Simulation summary

NaInGeF6 (P312, no. 149)
functional: GGA-PBEsol
remark: doubtful: two programs disagree under PBEsol
calculated electronic band gap: 3.53 eV

ZnAl2O4 spinel (Fd-3m, no. 227), -1% biaxial strain in the (001) plane
functional: HSE
calculated electronic band gap: 6.05 eV

TiVMo2O6 (R3, no. 146), +2.4% biaxial strain in the (0001) plane
functional: vdW-DF-C09
remark: doubtful
DOS near EF (about ±0.2 eV): 0.554 states/eV per atom
spin polarization P close to the Fermi level: -39.10 %
highest spin magnetic moment among all atomic sites: 1.453 μ_B

AgV2Ga4 (I4/mmm, no. 139)
functional: r²SCAN
remark: doubtful: two programs disagree under PBEsol
mean nearest-neighbor separation: 2.619 Å
lattice parameter c: 5.230 Å

Lu2Sc2S3O4 (Amm2, no. 38)
functional: GGA-PBEsol
polycrystalline longitudinal elastic wave velocity vl: 5.482 km/s
isotropic aggregate VS: 2.950 km/s
θD from the mean sound velocity: 400.9 K

In3S (R-3m, no. 166)
functional: r²SCAN
formation energy from the elements: -0.29 eV per atom

Ba2MnH7 (Cm, no. 8)
functional: HISS+SOC
calculated electronic band gap: 3.59 eV

CoPdNi4 (P3m1, no. 156), +2.4% uniaxial strain along [11-20]
functional: PET-OMat-S (machine-learned potential)
E_strain: 4.340 meV/atom
uniaxial stress (tension positive): 4.732 GPa

Mo2P3 (P-6m2, no. 187), +2.25% biaxial strain in the (0001) plane, other dimensions held
functional: WC
DOS near EF (about ±0.2 eV): 0.226 states/eV per atom

TaRu5Si4 (P4/mmm, no. 123), +1.5% biaxial strain in the (110) plane, other dimensions held
functional: GAM
DOS near EF (about ±0.2 eV): 0.396 states/eV per atom
average in-plane stress (tensile positive): 9.135 GPa

NbWSe2Te2 (P3m1, no. 156)
functional: rev-vdW-DF2
elastic stiffness constant C33: 50.05 GPa
elastic stiffness constant C44: 7.82 GPa
ν (Hill average): 0.276

NiCuSb2 (P-3m1, no. 164)
functional: GAM
DOS near EF (about ±0.2 eV): 0.363 states/eV per atom
Fermi-surface average of vF: 7.430 10⁵ m/s

SrFeF6 (R-3)
functional: SOGGA11
remark: doubtful
formation energy from the elements: -2.59 eV per atom

MgCd2Te3 (P3m1, no. 156)
functional: TPSSh
calculated smallest direct gap: 1.816 eV

TaW2Ti (Imm2, no. 44)
functional: SOGGA
average volume per atom: 16.1 Å³/atom

Ti4Ru3Ag (Pmmm, no. 47)
functional: HSE
calculated electronic band gap: 0.00 eV

Al5P2As2Sb (I-4m2, no. 119)
functional: HSE
calculated smallest direct gap: 1.776 eV

HfSn4S6Se4 (P3m1, no. 156)
functional: rev-vdW-DF2
calculated electronic band gap: 0.25 eV

Nb2In (I4/mmm, no. 139)
functional: GGA-PBEsol
DOS near EF (about ±0.2 eV): 0.889 states/eV per atom
Fermi-surface average of vF: 3.297 10⁵ m/s

CdGeN2 (R-3m, no. 166)
functional: WC
DOS near EF (about ±0.2 eV): 0.179 states/eV per atom
Fermi-surface average of vF: 2.620 10⁵ m/s

CdScAsSe (R3m)
functional: r2SCAN+D3(BJ)
mean high-frequency relative permittivity: 7.099
long-wavelength index of refraction (isotropic average): 2.664
birefringence (ne − no): 0.131

ordered Al1.5Ga0.5O3 (Pc, no. 7)
functional: r²SCAN
static dielectric constant κ: 12.8

Ga3AlBP5 (Imm2)
functional: HISS
calculated electronic band gap: 1.79 eV

BiSbTe2S (P2/m, no. 10)
functional: rVV10
average volume per atom: 32.0 Å³/atom